Simulation summary

InGaZnO4 in the amorphous state, O atom (bonded to 2 In, 1 Ga and 1 Zn; 2.49 Å from the defect) at an O vacancy holding two H (charge 0; as two H on metals; the missing O was bonded to 2 In, 1 Ga and 1 Zn; nearest metals Ga at 2.1 Å, In at 2.2 Å, Zn at 2.3 Å, In at 2.5 Å and Zn at 3.2 Å) | r²SCAN (remark: not checked against measurements; a learned potential made the glass; with the core hole its sign may differ) | initial-state oxygen 1s core-electron binding energy minus its mean value in the film without defects -0.27 eV | defect-induced initial-state shift in the O 1s binding energy of the same atom 0.02 eV